Calculated properties

crystalline TaAlC2 on amorphous Al2O3 with 4.5 O/nm² between them by r²SCAN (remark: a learned potential made the glass; this method failed its lab check) -> effective work function (EWF) 3.983 eV